DFT results

[HISS] CdZn2Se3 (P3m1): computed band gap = 2.27 eV
[DD-RSH-CAM] 2H-CuAlO2, (11-20) biaxial strain, ε = -1%: computed band gap = 4.37 eV
[DFT-r2SCAN] Ba2CaSe3 (P-3m1), on the lattice of Ba2CaS3: computed band gap = 2.05 eV
[revPBE0] TlZnRhI6 (P312): computed band gap = 2.88 eV
[DFT-HSE06] SrAuSn (P4/nmm): computed band gap = 0.00 eV
[MS-PBEl] ordered YSb0.2As0.8 (Immm): computed band gap = 0.00 eV
[DFT-HSE06] B2NP (P-4m2), -1.2% biaxial strain in the (110) plane: computed band gap = 2.06 eV
[DFT-HSE06] Hf2Cu (P4/mmm): computed band gap = 0.00 eV
[optB86b-vdW] WMo3Se8 (P-6m2): computed band gap = 0.84 eV
[DFT-HSE06] Sc2Te (I4/mmm), (001) biaxial strain, ε = -1.5%: computed band gap = 0.00 eV
[DD-r2SCANH] PbAt2 (Cmc21): computed band gap = 2.43 eV
[SG4] PbSn4SeTe4 (I4mm): computed band gap = 0.00 eV
[vdW-DF-cx] Zr2MoC2N (P-3m1): computed band gap = 0.00 eV
[r2SCAN+rVV10] Sr3PdAs4 (Immm), (001) biaxial strain, ε = +2.4%: computed band gap = 0.00 eV
[DFT-PBEsol] GaAl2NAs2 (Cm) (remark: doubtful: it relaxed to a cell whose proportions differ from the given one's by over 8%): computed band gap = 0.00 eV
[GW (G0W0 from r2SCAN)] Mg2TiO4 (C2/m), using the Mg2ZrO4 cell parameters: computed band gap = 4.53 eV
[GAM] YPdAuAg (I-4m2): computed band gap = 0.00 eV
[vdW-DF-C09] Al3NPAs (Imm2), -1% axial strain in the [010] direction: computed band gap = 0.37 eV
[DFT-HSE06] CuHg2GaTe3S (Cm): computed band gap = 0.66 eV
[DFT-HSE06] BaPt2BAs (I4mm): computed band gap = 0.00 eV
[DFT-HSE06] ordered Mg0.5Zn0.5C2N2S2 (I-4): computed band gap = 5.29 eV
[DFT-r2SCAN] LaYV2O8 (I-4m2), at a pressure of 6 GPa: computed band gap = 3.39 eV
[HSE12s] SrPdSn2Si (I4mm): computed band gap = 0.00 eV
[DFT-r2SCAN] BaAl2Te2Se2 (Pnc2): computed band gap = 2.73 eV
[HSE12s] CoPt3 (Pm-3m): computed band gap = 0.00 eV
[PBE0] CF5NS2 (P-1), at a pressure of 3 GPa: computed band gap = 5.07 eV
[DFT (LDA)] TiSiC2 (P63mc), (10-10) biaxial strain, ε = -4.5%: computed band gap = 0.93 eV
[DFT-r2SCAN] ZnTi5 (P-6m2), using the MgTi5 cell parameters: computed band gap = 0.00 eV
[optB86b-vdW] Sc2OSeF2 (R-3m), using the Lu2OSeF2 cell parameters: computed band gap = 1.32 eV
[PBEsol+D3(BJ)] SrLaAgS3 (C2/m): computed band gap = 0.94 eV
[DFT (LDA)] CaLa2Mg (P4/mmm), on the lattice of CaLa2Zn: computed band gap = 0.00 eV
[DFT-HSE06] Nb3IrPd2 (P4/mmm): computed band gap = 0.00 eV